Calculations on an Al2AsIn3Sb4(100) slab in I-4m2, tetragonal (6.7 Å thick film) with WC (remark: doubtful) yield a work function of 4.5 eV.